BaSi2 [Fddd] by LDA -> density of electronic states g(E) within roughly 0.4 eV on either side of the Fermi level 0.326 states/eV per atom
MgO3Ru [#161] by r²SCAN -> density of electronic states g(E) within roughly 0.4 eV on either side of the Fermi level 0.312 states/eV per atom, spin polarization P close to the Fermi level -94.00 %, maximum atom-resolved spin moment 1.145 μ_B
L12 FePt3 by revPBE (remark: not the ground state; doubtful) -> density of electronic states g(E) within roughly 0.4 eV on either side of the Fermi level 0.981 states/eV per atom, spin polarization P close to the Fermi level -33.53 %
CaGe2Pd2 [#139], Ga replacing Ge, 25% Ga by PBEsol -> density of electronic states g(E) within roughly 0.4 eV on either side of the Fermi level 0.519 states/eV per atom
PRuZr [#157], neutral vacancy on the P sublattice (next to 6 Ru and 3 Zr), 27-atom cell by PBEsol -> density of electronic states g(E) within roughly 0.4 eV on either side of the Fermi level 0.479 states/eV per atom
Ga2NAs [Cm], neutral As vacancy (site 1 of 4), 32-atom cell by r²SCAN (remark: doubtful) -> density of electronic states g(E) within roughly 0.4 eV on either side of the Fermi level 0.108 states/eV per atom
PdPtSe2Te2 [#6], neutral vacancy on the Te sublattice (next to 1 Pd and 2 Pt), 24-atom cell by PBEsol -> density of electronic states g(E) within roughly 0.4 eV on either side of the Fermi level 0.425 states/eV per atom
Al3C3In [#187], N replacing C (4-fold site), 1 in 12 by PBEsol -> density of electronic states g(E) within roughly 0.4 eV on either side of the Fermi level 0.226 states/eV per atom
ZrCuSiAs [P4/nmm], neutral Zr vacancy, 32-atom cell by LDA -> density of electronic states g(E) within roughly 0.4 eV on either side of the Fermi level 0.274 states/eV per atom
PRuSc [#189], neutral vacancy on the Ru sublattice, 27-atom cell by PBEsol -> density of electronic states g(E) within roughly 0.4 eV on either side of the Fermi level 0.361 states/eV per atom
BiCuOTe [#129], Pt replacing Cu, 1 in 8 by TPSS -> density of electronic states g(E) within roughly 0.4 eV on either side of the Fermi level 0.177 states/eV per atom
As2HfMo [#44] by WC -> density of electronic states g(E) within roughly 0.4 eV on either side of the Fermi level 0.278 states/eV per atom
Fe3CoNi8 [P2/m] by r²SCAN -> density of electronic states g(E) within roughly 0.4 eV on either side of the Fermi level 0.526 states/eV per atom, spin polarization P close to the Fermi level -47.02 %, maximum atom-resolved spin moment 3.087 μ_B
CHf4N3 [#65], neutral vacancy on the N sublattice (site 1 of 2), 32-atom cell by rev-vdW-DF2 -> density of electronic states g(E) within roughly 0.4 eV on either side of the Fermi level 0.260 states/eV per atom
Ca2Cd6GeSi [#99] by PBE -> density of electronic states g(E) within roughly 0.4 eV on either side of the Fermi level 0.388 states/eV per atom
NbSSe3W [#156] by optB88-vdW -> density of electronic states g(E) within roughly 0.4 eV on either side of the Fermi level 0.394 states/eV per atom